Computed values

Compound, System, Theory, Remark, (+2/+1) charge transition level above the VBM of amorphous ZrO2 [eV], (+1/0) charge transition level above the VBM of amorphous ZrO2 [eV]
"missing O atom with S added, near the boundary of amorphous ZrO2 on amorphous Al2O3", "depth in a-Al2O3 = 0.1 Å, relative to interface 1", HISS, one site in one model; a metastable level in HSE06; the same calculation in HSE06 missed its lab check, 3.01, 2.38